{"compound": "cubic WO₃", "experiment": "WO3 (monoclinic, P21/c): band gap = 2.8 eV", "method": "GW (G0W0 from PBE)", "calculated band gap [eV]": 1.1}